r²SCAN predicts that VTi6Te2 (#189) has an interband ε2 averaged over 800–2500 nm of 43.
r²SCAN gives Sc6Sb2AsSe3 (#12) an interband ε2 averaged over 800–2500 nm of 9.3.
r²SCAN gives GaNi3Ca2As4 (#115) an interband ε2 averaged over 800–2500 nm of 28.
r²SCAN predicts that HfZr2Ga9 (P4/mmm) has an interband ε2 averaged over 800–2500 nm of 37.
r²SCAN predicts that Pt8Ru (#139) has an interband ε2 averaged over 800–2500 nm of 72.
r²SCAN gives Zr2PdAl3 (P63/mmc) an interband ε2 averaged over 800–2500 nm of 37.
r²SCAN predicts that Cu2ZrHfSi4 (#99) has an interband ε2 averaged over 800–2500 nm of 24.
r²SCAN predicts that Ca7SnGe2N2 (Cmmm) has an interband ε2 averaged over 800–2500 nm of 5.7.